Calculated properties

clean TiN(100) surface, reaction [C2H6N]* + Mo(CO)6 → [C2H6N]Mo(CO)5* + CO at a full inhibitor layer of bis(dimethylamino)dimethylsilane (bound by SiMe2(NMe2)2 → SiC4H12N* + C2H6N*; 1.1 per nm²), 1.78 nm² supercell by rev-vdW-DF2//r2SCAN+rVV10 (remark: not checked against measurements; an unconfirmed saddle) -> transition-state energy (relative to the separated reactants) 1.67 eV, activation barrier (from the adsorbed state) 2.10 eV
methylated amorphous SiO2 (a model of SiOCH), with 2.8 Si-CH3 and 1.4 OH per nm², reaction Co(CO)3(NO) → Co(CO)2(NO)* + CO at a full inhibitor layer of (dimethylamino)trimethylsilane (bound by SiMe3(NMe2) + H* → SiC3H9* + C2H7N; 0.7 per nm²), 1.45 nm² cell by rev-vdW-DF2//r2SCAN+rVV10 (remark: not checked against measurements; from a constrained structure, not a true saddle; one patch of a glass that a learned potential made; the slab may have a lower form) -> transition-state energy (relative to the separated reactants) 1.05 eV, activation barrier (from the adsorbed state) 1.46 eV, shift of the transition-state energy by the inhibitor (inhibited less uninhibited surface, each at its best site) 0.02 eV